Calculated properties

formula  symmetry  system  functional  remark  ⁹¹Zr isotropic hyperfine coupling constant [MHz]
ordered Hf0.5Zr0.5O2  Pc  F(O)-C(O) complex, polar orthorhombic phase, Hf and Zr in alternate (001) planes, charge 0, spin 1/2, on the O site with 1 Hf and 2 Zr at a mean 2.11 Å and the O site with 2 Hf and 2 Zr at a mean 2.19 Å, about C1 symmetry, nucleus: Zr with 6 O at 2.04 to 2.32 Å and 1 C at 2.22 Å, 2.22 Å from the atom with the most spin  DD-PBE0 on HSE06 geometries  this charge is never the stable one; the isotropic part is numerically unsure by about 3 MHz; the isotropic part lacks core polarization  -34.3
monoclinic ZrO2  P21/c  Ta on Zr's site next to a vacancy of O, charge 0, spin 1/2, on the O site with 4 Zr at a mean 2.21 Å, about C1 symmetry, nucleus: Zr with 7 O at 2.05 to 2.27 Å, 3.42 Å from the atom with the most spin  r²SCAN on HSE06 geometries  hardly checked against measurements for such a metal; the isotropic part is numerically unsure by about 3 MHz; the isotropic part lacks core polarization; in a test radical the isotropic part was over 25% off the all-electron value  -5.90